Simulation summary

[r²SCAN+SOC] WP2 [Cmc21], Cu substituting for W, 1 in 12 (remark: doubtful: it includes the strain energy of another functional's geometry): substitutional energy = 2.50 eV